Computed values

W3Co3Pt2 [Pmm2] by r²SCAN → net magnetic moment μ 0.67 μ_B/atom
trigonal Co3NiGa2 [P-3m1], on the lattice of Rh3NiGa2 by PBEsol → net magnetic moment μ 0.50 μ_B/atom
MnPd2In [Fm-3m], +3% biaxial strain in the (001) plane, other dimensions held by PBEsol → net magnetic moment μ 1.07 μ_B/atom
Ti2MnFe [Pm-3m] by PBEsol → net magnetic moment μ 0.13 μ_B/atom
tetragonal LaFe4Al8 [I4/mmm], at 5 GPa by HSE06 → net magnetic moment μ 0.77 μ_B/atom
tetragonal Sr2RuZnO6 [I4/m] by PBEsol+SOC → net magnetic moment μ 0.20 μ_B/atom
tetragonal Pb4Fe3O8F [P4/mmm], at 3 GPa by PBEsol → net magnetic moment μ 0.66 μ_B/atom
Ti2FeIr2PdZnGa [I212121], +2.4% uniaxial strain along [100], other dimensions held by HSE06 → net magnetic moment μ 0.23 μ_B/atom
trigonal Mn2Co3Al [P-3m1] by r²SCAN → net magnetic moment μ 1.34 μ_B/atom
Cr4PtPd2Ni3 [P4mm] by LDA (remark: not the ground state; doubtful) → net magnetic moment μ 0.00 μ_B/atom
Co4N [Pm-3m], +1.5% biaxial strain in the (001) plane by PBEsol → net magnetic moment μ 1.25 μ_B/atom
tetragonal PbVO2H [P4/mmm] by r²SCAN → net magnetic moment μ 0.00 μ_B/atom